Simulation summary

We ran RPBE//rev-vdW-DF2 on the NH₂ adlayer on the Si-terminated HfSi(210) surface (b < c < a) (surface cell area 1.07 nm²) (remark: not checked against measurements; lies above a mixture of thinner and denser layers in rev-vdW-DF2) and found that its average formation energy per adsorbate at a coverage of 14.0 nm⁻², relative to gas-phase NH₃ and H₂ is 0.46 eV.
When a Zn atom (neighbours O at 1.94, 1.95, 2.26 and 2.36 Å; H at 1.58 Å; nearest metal Ga at 2.92 Å; 1.58 Å from the defect) at interstitial H (charge -1; as H on metal; nearest metals Zn at 1.6 Å, Ga at 1.8 Å, Ga at 2.7 Å, Ga at 3.4 Å and Ga at 3.4 Å) in amorphous phase of In-Ga-Zn-O with 1:4:1 cation stoichiometry is calculated with LAK ΔSCF on r²SCAN geometries (remark: not checked against measurements; a learned potential made the glass; usually not the lowest form at this charge; without the cell's charged background, about 0.2 eV higher per unit of positive charge), the Zn 2p binding energy relative to the average for zinc in the defect-free film is -0.12 eV.
When a vacancy–beryllium defect pair (VAl–BeAl) in AlN (total spin moment of 0 μB in the 0 charge state and 1 μB in the -1 charge state) is calculated with r²SCAN + one-dimensional multiphonon theory with HSE06 coupling (remark: the spin is unsure; may be a broken-symmetry spin state; other routes probably dominate; such values missed their lab check badly, and real capture can be far faster), the direct non-radiative multiphonon capture cross-section for holes at 300 K, defect initially in charge state -1 is 9.8e-15 cm².
We ran r²SCAN+rVV10 on polar orthorhombic (Pca21) ZrO₂ with Ga on 6.25% of the cation sites and Ta on 6.25% of the cation sites (stress-free cell, one SQS of composition Zr₂₈Ga₂Ta₂O₆₄, uniform +P to -P reversal, polar ↔ spacer layers) (remark: not checked against measurements; the band's highest image may be no saddle; another path to the same state is lower) and found that its ferroelectric switching energy barrier is 68.4 meV per formula unit.
When the reaction AlH2(N(CH3)3)* → AlH2* + N(CH3)3* on Ni(111) is calculated with harmonic transition-state theory on RPBE//rev-vdW-DF2 (remark: only an estimate, as no saddle converged; a reactant or product has no intact minimum; further bonds break past the saddle), the log₁₀ of the forward rate constant kf (s⁻¹) at 200 °C is -4.2, the log₁₀ of the forward rate constant kf (s⁻¹) at 300 °C is -1.4 and the log₁₀ of the forward rate constant kf (s⁻¹) at 400 °C is 0.5.
When an O atom (in C6H20HfN3O3Zr; bonded to H and Zr; accepting an H bond from O) of the adsorbed product of the step Zr-O-H* + Hf(NMe2)4 → Zr-O-Hf(NMe2)3* + HNMe2 (earlier: ZrCl4 binds at O-H and loses Cl as HCl, then H2O replaces the grafted group's Cl with OH, releasing HCl (three times)) on silanol-terminated SiO₂ (α-cristobalite, (101) face) with 4.9 single ≡Si–OH sites per nm² (areal coverage of 0.61 per square nanometer) is calculated with HSE06 ΔSCF on r²SCAN+rVV10 geometries (remark: not checked against measurements; the product may have lower forms), the O 1s chemical shift referenced to the oxygen atom bonded to 2 H in the free H₂O molecule is -2.09 eV.
We ran r²SCAN+rVV10 on TiCp(OMe)3 adsorbed on hydroxylated α-Al2O3(0001), with 15.3 bridging OH per nm² (molecularly adsorbed at 0.73 per nm²) and found that its energy cost of deforming the surface to its adsorbed geometry is 0.12 eV, its molecular deformation energy on adsorption is 0.12 eV, its adsorbate-surface interaction energy relative to the deformed fragments is -1.26 eV and its nonlocal dispersion contribution to the adsorption energy is -0.55 eV.
We ran PBEsol on HSE06 geometries on a vacancy–oxygen defect pair (VSi–OC) in zincblende SiC (3C polytype, charge -1, spin 1/2, about Cs symmetry, nucleus: Si with 4 C at 1.83 to 1.91 Å, 1.83 Å from the atom with the most spin, mean of 2 alike) (remark: not a gapped ground state in this method; the isotropic part lacks core polarization) and found that its isotropic ²⁹Si hyperfine parameter A_iso is 20.5 MHz and its anisotropic ²⁹Si hyperfine constant b (A∥ = a + 2b) is 0.45 MHz.